DFT results

amorphous InGaZnO4, O atom (bonded to 1 Ga and 2 Zn; to 2 Ga and 2 Zn without the defect; 3.96 Å from the defect) at interstitial H (charge -1; as H on metal; nearest metals Zn at 1.7 Å, Zn at 1.8 Å, In at 2.2 Å, Zn at 2.5 Å and In at 3.2 Å)
functional: r²SCAN
remark: such values missed their lab check; a learned potential made the glass; usually not the lowest form at this charge
¹⁷O C_Q: -3.44 MHz
asymmetry ηQ of the quadrupole coupling tensor: 0.75

cubic Ir (iridium) (Fm-3m), in biaxial tension in (110), equal strains in the plane, free along its normal
functional: r²SCAN
remark: past the first instability in r2SCAN
in-plane normal stress in the [001] direction at the highest stress (tensile positive, compressive negative): 51.9 GPa
tension-positive in-plane direct stress at right angles to [001] at the highest stress reached: 50.1 GPa
shortest Ir–Ir bond length at peak stress among bonds present in the unstrained crystal: 2.57 Å
longest Ir–Ir bond length at peak stress (bonds as defined in the unstrained crystal): 3.10 Å

amorphous Si3N4 with surface densities of 4.3 NH2 and 4.3 NH per nm², reaction [CH3O3S]* + Ru(tmm)(CO)3 → [CH3O3S]Ru(tmm)(CO)2* + CO (Ru(tmm)(CO)3 = tricarbonyl(trimethylenemethane)ruthenium) at a full inhibitor layer of methanesulfonic acid (bound by MeSO3H + NH2* → CH3SO3* + NH3; 3.4 per nm²), less one molecule per cell,, 1.16 nm² cell, gas at 10 Pa
functional: transition-state theory on r2SCAN+rVV10
remark: not checked against measurements; an unconfirmed saddle; its edge-sharing tetrahedra may be unusually reactive; one patch of a glass that a learned potential made; the slab has a lower form; with estimated vibrations
Arrhenius activation energy referenced to the adsorbed state at 250 °C: 1.91 eV
log10 of the attempt frequency for reaction from the adsorbed state in s⁻¹ at 250 °C: 13.5
log10 of the rate constant from the adsorbed state in s⁻¹ at 250 °C: -5.0
log10(k_rev/s⁻¹) at 250 °C: 8.2
log10 of the reactive sticking coefficient at 250 °C: -17.2

bare W(110), MoCl5 adsorbed on a full inhibitor layer of ethanol (bound by EtOH → C2H5O* + ½ H2; 6.7 per nm²), less one molecule per cell,, 1.48 nm² cell
functional: optB88-vdW//r2SCAN+rVV10
remark: not checked against measurements; it binds more strongly between the inhibitors; the adsorbed precursor is ionized, so this holds only at about one per cell; the reference layer relaxed to a lower form
adsorption energy for molecular (undissociated) adsorption, negative if favourable: -2.00 eV

a-SiO2 (4.1 OH/nm²), band of the twist of SiH2 bonded to two O (mixed with the symmetric Si-O stretch of O bonded to two Si; motion of the slab's own bonds; one mode per cell) at the reacting site after the step O-H* + O-SiH3* → (O)2SiH2* + H2 (earlier: SiH3(NiPr2) binds at O-H and loses NiPr2 as HNiPr2), 1.5 nm² cell
functional: rev-vdW-DF2
remark: not checked against measurements; one small patch, and a learned potential made the glass; the product may have lower forms; less sure, as it couples to atoms that were held
infrared intensity per cell for polarization perpendicular to the surface: 0.1 km/mol

cubic Cu (copper) (Fm-3m), decohesion at a (111) layer of bismuth atoms substituting for copper, 4.52 Bi per nm² or 1 per 4 primitive cells of the plane, neutral cell, cut between atomic planes 2.06 Å apart
functional: r2SCAN+rVV10 on r2SCAN geometries
remark: not checked against measurements; the guests by themselves already part the crystal
change in unrelaxed cleavage energy per Bi atom with respect to the pristine crystal: -3.20 eV
ideal cleavage strength (rigid separation, estimated at the opening where the r2SCAN stress peaks): 7.80 GPa
estimated change in peak cohesive stress (σ_max − σ_max,pure)/σ_max,pure at the r2SCAN peak-traction opening: -67.6 %

surface-bound NH3 on the (111) facet of platinum, 1.29 nm² cell
functional: rev-vdW-DF2
remark: at best metastable in rev-vdW-DF2
work function of the adsorbate-covered surface at 6.2 per nm²: 2.47 eV
Δq_Bader per adsorbate (mean, negative for electron gain) at 6.2 nm⁻²: 0.09 e

reaction Ru(dmbd)(CO)3* → Ru(CH3C(CH2)C(CH2)CH2)(CO)3* + H* on Ru/Si-terminated CsCl-type RuSi(110), dmbd: 2,3-dimethylbutadiene
functional: optB88-vdW//rev-vdW-DF2
remark: the same calculation in rev-vdW-DF2 missed its lab check
activation energy (Ea) relative to the adsorbed reactant state: 1.13 eV
TS energy vs. gas-phase reactant: 0.24 eV

amorphous Al2O3 surface with an OH density of 7.2 nm⁻², reaction Mo(CO)6 → Mo(CO)5* + CO at a full inhibitor layer of butanoic acid (bound by nPrCOOH + OH* → C4H7O2* + H2O; 4.5 per nm²), 1.11 nm² cell, gas at 10 Pa
functional: transition-state theory on ωB97M-V//r2SCAN+rVV10
remark: not checked against measurements; a surface atom is drawn up, over an unknown barrier; from a constrained structure, not a true saddle; one patch of a glass that a learned potential made; the final products' energy is unknown; the slab has a lower form; with estimated vibrations
log10 of the net rate per site in s⁻¹ at 150 °C, ignoring competing reactions: -54.4
log10 of the net rate per site in s⁻¹ at 250 °C, ignoring competing reactions: -44.0
log10 of the net rate per site in s⁻¹ at 350 °C, ignoring competing reactions: -37.0

bare Ru(0001) slab, reaction [C2H3O2]* + HfCpCl3 → Cl* + [C2H3O2]Hf(C5H5)Cl2* (HfCpCl3 = trichloro(cyclopentadienyl)hafnium) at a full inhibitor layer of acetic acid (bound by AcOH → C2H3O2* + ½ H2; 7.6 per nm²), 1.57 nm² cell
functional: rev-vdW-DF2//r2SCAN+rVV10
remark: not checked against measurements; a product has no bond to the surface, and might desorb
energy change of reaction from isolated reactants to adsorbed products: -0.86 eV

oxidation of the Ge–Si linkage in the SiGe model compound GeH3–SiH3 with AcOOH in H2O, 3 further explicit waters, etchant at 1 mol/L, one-step oxidation
functional: LC-ωPBE-D3(BJ)/SMD//B3LYP-D4
remark: this method missed its lab check
relative Gibbs energy of the pre-reactive complex (25 °C, separated reactants as zero): 22.6 kJ mol⁻¹
Gibbs energy of the transition state relative to the separated reactants (Ge-O forms, Si-O forms, Ge-Si breaks, O-O breaks and H transfer, 25 °C): 131.8 kJ/mol
ΔG(separated reactants → product complex) at 25 °C: -406.2 kJ mol⁻¹

the aqueous equilibrium [Bi(H2O)8]³⁺ ⇌ [Bi(OH)(H2O)5]²⁺ + 2 H2O + H⁺
functional: LC-ωPBE-D3(BJ)/SMD//B3LYP-D4 with no outer waters and a literature proton hydration energy
remark: the same calculation in ωB97M-V/SMD missed its lab check; the method's mean absolute error on like measurements is 4.1 log units
acid dissociation constant (pKa) at 25 °C: -2.1

Si (Fd-3m), interstitial Cu at the perfect screw dislocation, Burgers vector 1/2⟨110⟩, line along ⟨110⟩, core structure: glide set, reconstructed with a double period, one defect per 15.4 Å of line
functional: r²SCAN
nearest-neighbour distance of Cu in the bulk, charge state +1: 2.42 Å
Löwdin atomic charge on Cu in the bulk (q = +1): 0.88 e

reaction 15 Ni2Si(s) + Ni(Me-amd)2(g) → Ni31Si12(s) + Si3N4(s) + 7/2 C(s) + 9/2 CH4(g), Me-amd: N,N'-dimethylacetamidinate
functional: optB88-vdW//rev-vdW-DF2
remark: this method missed its lab check, putting depositions too far uphill
ZPE-uncorrected reaction energy (electronic energies only): -9.36 eV
reaction free energy at 200 °C with each gas at 1 bar: -11.19 eV
reaction free energy at 300 °C with each gas at 1 bar: -11.50 eV
reaction free energy at 400 °C with each gas at 1 bar: -11.80 eV

3R-molybdenum disulfide (R3m), substitutional Ti impurity at the Mo site, in the growth that favours it most, with chemical potentials relative to the elements of -3.15 eV for Ti and -1.56 eV for Mo
functional: r2SCAN+rVV10 with HSE06 band edges
remark: not checked against measurements
E_f(q = -1, EF = E_VBM): 1.31 eV
E_f(q = -2, EF = E_VBM): 2.07 eV
defect formation energy with EF halfway between the VBM and CBM: 0.59 eV

indium gallium oxide (amorphous, 3 In per 1 Ga), O atom (bonded to 2 In and 1 Ga at 1.91 to 2.19 Å), defect-free, quenched sample 1
functional: HSE06 on r2SCAN geometries
remark: such values missed their lab check; a learned potential made the glass; the sign means little, as η is near 1
¹⁷O C_Q: -4.11 MHz

the gas-phase reaction AuMe3(PMe3) + HF → AuMe2F(PMe3) + CH4
functional: CCSD(T)//PBE0-D3(BJ)
remark: not checked against measurements
ΔrH(298 K): -54.1 kJ mol⁻¹

wurtzite GaN with Y on 16.7% of the cation sites, (0001) film at +2% biaxial strain, one quasi-random Ga40Y8N48 cell, single domain
functional: r2SCAN+rVV10
remark: not checked against measurements
stress-form piezoelectric constant (e33): 1.73 C/m2
stress-form piezoelectric constant (e31): -0.44 C/m2
stress-form piezoelectric constant (e15): -0.23 C/m2
effective piezoelectric stress coefficient e31,f of a clamped film: -1.13 C/m2

[TeCl6]2- (solvent: water), octahedral, singlet
functional: ωB97M-V/SMD//B3LYP-D4 with 12 explicit outer waters
net IAO charge on the outer-sphere waters: -0.30 e

cubic RuTi intermetallic (Pm-3m), vacancy-mediated Mo diffusion, on Ti's site, paired with a vacancy of Ti
functional: r²SCAN
remark: not checked against measurements
vacancy–solute binding energy, positive for attraction: 0.34 eV

amorphous Al2O3 on an amorphous SiO2 substrate, O atom (bonded to 2 Al at 1.74 to 1.75 Å with an angle of 107°; 3.7 Å from the defect's centre; 5.4 Å into the amorphous Al2O3 from the interface) at interstitial H (charge -1; 5.4 Å into the amorphous Al2O3 from the interface) in a stack
functional: HSE06
remark: one small model of the interface; includes a wider rearrangement of the stack; atoms move off their sites
O IAO charge (ground state): -0.92 e

CO on the (111) surface of rhodium precovered with 6.0 nitrogen atoms per nm², 1.01 nm² cell
functional: rev-vdW-DF2
remark: this method missed its lab check on clean surfaces; the layer has a lower arrangement that the search missed
chemisorption or physisorption energy (negative if bound): -1.84 eV
change in adsorbate binding energy from the clean surface (positive = weakened, negative = strengthened): 0.26 eV

isolated neutral Zr–Tl atom pair, lowest electronic state found, head-on collision, by centre-of-mass energy
functional: scalar-relativistic CCSD(T)
remark: not checked against measurements; lacks spin-orbit coupling, which matters here; less sure, as one determinant describes the pair poorly
closest-approach distance at 1 eV: 2.273 Å
closest-approach distance at 3 eV: 2.109 Å

CH2N* → HCN* + H* on the Mo/N-terminated β-Mo2N(001) surface
functional: harmonic transition-state theory on r2SCAN+rVV10//rev-vdW-DF2
remark: the same calculation in rev-vdW-DF2 missed its lab check on barriers
log10(kf/s⁻¹) at 200 °C: 9.9
log10(kf/s⁻¹) at 300 °C: 10.5
log10(kf/s⁻¹) at 400 °C: 10.9
log10 of the reverse rate coefficient in s⁻¹ per surface site at 300 °C, for unit coverages of the reacting species: 8.6